{"formula": "tetragonal bismuth oxyselenide (103)/orthorhombic silicon disulfide (110) heterostructure", "xc": "r²SCAN+rVV10 with HSE06 band edges", "conduction offset (film less substrate) [eV]": -1.50}
{"formula": "monoclinic tricalcium tungstate (010)/orthorhombic bismuth metasilicate (110) heterostructure", "xc": "r²SCAN+rVV10 with HSE06 band edges", "remark": "this method missed its lab check", "conduction offset (film less substrate) [eV]": 0.23}